Calculated properties

Task: estimate the DFT (r2SCAN) result for the (010) KGeON surface [Pca21].
Answer: surface energy γ 0.26 J/m2

Q: What does r2SCAN+DMFT at 600 K give for Ba2Ta5O9 [P4/mmm]?
A: The magnetic-ion contribution to the states at the poorer edge of the DMFT gap (0 if there is no gap or a wide band sets it) is 0.00 %.